First-principles data

Crystal	Symmetry	Case	Theory	Remark	Result	experimental value
YScTa2Ir4Sb2P2	Pm	-	HSE03	-	theoretical E_gap 1.0 eV	-
InGaTe2	I4/mcm	(101) surface, 10.4 Å film	MGGAC	doubtful: the gap is so narrow that the bands may be crossed or inverted	theoretical direct gap Eg,dir 0.656 eV	-
Mn2B(101)	I4/mcm	thickness t = 6.3 Å	DFT (r2SCAN)	doubtful	work function 4.5 eV	-
Y4SeS2(10-11)	R-3m	thickness t = 13.3 Å	hybrid DFT (HSE06)	-	theoretical E_gap 0.0 eV	-
KLi6BiO6	R-3m	-	DD-RSH-CAM	doubtful	theoretical max. energy gap near EF 4.583 eV	-
AuAgSb	F-43m	-	HSEsol	-	theoretical E_gap 0.0 eV	-
PtCo2Rh3Al6	Cmmm	-	GAM	-	theoretical E_gap 0.0 eV	-
Ba2Cu2CoO2SeS	Cmmm	-	hybrid DFT (HSE06)	-	net magnetization 0.3 μB per atom	-
VRu3Si2(110)	P4/mmm	thickness t = 4.1 Å	DFT (PBEsol)	-	near-Fermi-level density of states (DOS, window half-width ≈ 0.2 eV) 0.877 states/eV per atom; maximum local spin moment 0.000 μB	-
CoPtNi2Al2	P4mm	-	HISS	-	near-Fermi-level density of states (DOS, window half-width ≈ 0.4 eV) 0.281 states/eV per atom; spin polarisation near the Fermi level -1.35 %; maximum local spin moment 1.940 μB	-
ZrMo2SiC4(11-20)	P3m1	thickness t = 6.8 Å	HISS+SOC	doubtful	CBM depth below vacuum 3.9 eV	-
Pd5BiSe2	-	In substituting for Bi in a sheet, 1 in 4	optB88-vdW	-	work function 4.9 eV	-
BaSr2CaO4	P4/mmm	-	rigid-ion Morse (force field)	-	mean atomic volume 17 Å^3/atom	-
Pb6Te3SeS2	Pmmm	-	r²SCAN+rVV10	-	heat of formation -0.6 eV atom⁻¹	-
Zr3As2	-	(001) surface slab, approximately 10 Å thick, with Ti on the outermost Zr sites	HSEsol	-	theoretical E_gap 0.0 eV	-
Pt2CuZn(100)	I4/mmm	thickness t = 7.9 Å	DFT (r2SCAN)	-	average distance from each atom to its closest neighbor 2.611 angstrom; distance between the top and bottom atomic planes of the slab 5.998 angstrom; smallest interatomic separation 2.588 angstrom	-
AgAl7	P4/mmm	neutral Ag vacancy, 32-atom cell	hybrid DFT (HSE06)	doubtful	near-Fermi-level density of states (DOS, window half-width ≈ 0.4 eV) 0.318 states/eV per atom	-
Cu3Au-type Pt3In	-	Ti dopant on an In site, 1/8 substitution	hybrid DFT (HSE06)	-	near-Fermi-level density of states (DOS, window half-width ≈ 0.4 eV) 0.522 states/eV per atom	-
Cs2CaCl2I2	I4/mmm	Te dopant on a Cl site, 1/10 substitution	DD-r²SCANH	doubtful	theoretical max. energy gap near EF 3.200 eV	-
Si	P2221	neutral H interstitial, supercell size: 72 atoms	DFT (r2SCAN)	-	total magnetization of the cell 1 μB; maximum local spin moment 0.155 μB	-
ordered Cd0.2Hg0.8Se	I-4	-	PET-OMAD-S (machine-learned potential)	-	mean atomic volume 29 Å^3/atom	-
SrZnGa	P63/mmc	Cd dopant on a Zn site, 1/8 substitution	DFT (PBEsol)	-	⟨dNN⟩ (dopant site, 3-fold coordination) 2.719 angstrom; ΔV_atom/V_atom 1.229 %	-
Pt5GaP	P4/mmm	neutral Ga on the Pt site (11-fold site), supercell size: 28 atoms	DFT (r2SCAN)	-	maximum host-atom displacement Δr_max 0.316 angstrom	-
PbSnSTe	P1	I dopant on a Te site (next to 2 Pb and 4 Sn), 1/8 substitution	DFT (r2SCAN)	doubtful: it includes the strain energy of another functional's geometry	ΔE_sub 0.3 eV	-
Mg2AuAg(110)	Fm-3m	thickness t = 18.5 Å	r²SCAN+SOC	-	near-Fermi-level density of states (DOS, window half-width ≈ 0.2 eV) 0.295 states/eV per atom	-
Ti5GeSi2	Ama2	-	DFT (PBEsol)	-	cell parameter a 5.096 angstrom; b-axis length 7.439 angstrom; lattice constant c 12.87 angstrom	-
AgSbS2	Pnma	(010) surface, 9.6 Å film	DFT (PBEsol)	-	theoretical E_gap 1.2 eV	bulk AgSbS2 (phase not stated): band gap = 1.73 eV
Zr2ZnSi	Amm2	neutral Si-site vacancy, 28 atoms per supercell, pure elements as reference	SevenNet-l3i5 (machine-learned potential)	-	defect formation enthalpy ΔHf 3.0 eV	-
CaZnGe(11-20)	P63/mmc	thickness t = 8.5 Å	vdW-DF3-opt1	doubtful: it includes the strain energy of another functional's geometry	surface energy 1.2 J/m2	-
Sr2Ca2Mg(110)	I4/mmm	thickness t = 5.9 Å	r²SCAN+SOC	-	surface energy 0.4 J/m2	-
B6C	R-3m	Ga dopant on a C site, 1/8 substitution	r²SCAN+D3(BJ)-ATM	-	near-Fermi-level density of states (DOS, window half-width ≈ 0.4 eV) 0.067 states/eV per atom	-
Hf3Ti4N7	R-3m	-	r²SCAN-L	-	near-Fermi-level density of states (DOS, window half-width ≈ 0.4 eV) 0.380 states/eV per atom	-